First-principles data

When the zircon-type ZrSiO4(110)/cubic CaSe(100) heterojunction is calculated with r2SCAN+rVV10 with HSE06 band edges, the valence band lineup (ZrSiO4 measured from CaSe) is -3.73 eV and the conduction band lineup (ZrSiO4 measured from CaSe) is -0.0861 eV.

When hexagonal NbSe2(0001) grown on rhombohedral LiRhO2(0001) is calculated with r2SCAN+rVV10, the minimum interfacial distance is 2.69 Å and the interfacial dipole is 3.13 eV.

When 3C-Ag(100) grown on cubic ZnGa2O4(100) is calculated with r2SCAN+rVV10, the minimum interfacial distance is 2.21 Å and the interfacial dipole is -1.40 eV.

When cubic NiAl(110) grown on tetragonal AgAlS2(101) is calculated with r2SCAN+rVV10, the minimum interfacial distance is 2.30 Å and the interfacial dipole is -0.00431 eV.

When bct In(110) grown on face-centered cubic Rh(100), fit 3 is calculated with r2SCAN+rVV10, the ideal work of separation is 3.53 J m-2, the minimum interfacial distance is 2.64 Å and the interfacial contact potential is -1.10 eV.

We ran r2SCAN+rVV10 on orthorhombic BaI2(101) grown on bixbyite Lu2O3(110) and found that its ideal work of separation is 0.711 J m-2, its minimum interfacial distance is 2.46 Å and its interfacial dipole is 0.426 eV.

When pyrite CoS2(100) grown on face-centered cubic Pd(100) is calculated with r2SCAN+rVV10, the ideal work of separation is 2.26 J m-2, the minimum interfacial distance is 2.29 Å and the interfacial contact potential is -0.370 eV.

We ran DFT (r2SCAN) on Pd-doped Ag at 750 K and found that its grain boundary segregation free energy is -0.030 eV, its most negative segregation energy is -0.025 eV and its solute-induced volume change ΔV per solute atom is -3.04 Å³.